At the r2SCAN+U+rVV10 level, the (410) surface of CaFe2O4 (Pnma) shows a surface energy of 1.50 J/m2.

At the DFT-r2SCAN level, a dilute Hg solute in ZrHf5N6 (C2/m, monoclinic) shows a heat of solution of Hg on Zr's site of 4.49 eV, a heat of solution of Hg on Zr's site at saturation of 4.49 eV and a change of volume by one atom of Hg on Zr's site of 4.8 Å³.